First-principles data

According to PBEsol, with HSE06's band energies, Ba2Pd(PO4)2 [C2/m] has a size of the Seebeck coefficient with 10¹⁸ electrons per cm³, by that model of 710 μV/K and an electrons' density-of-states mass on HSE06's bands of 10.2 mₑ.

According to PBEsol, with HSE06's band energies, MgHgO2 [R-3m] (carriers: electrons) has a size of the Seebeck coefficient with 10¹⁸ electrons per cm³, by that model of 530 μV/K and an electrons' density-of-states mass on HSE06's bands of 1.99 mₑ.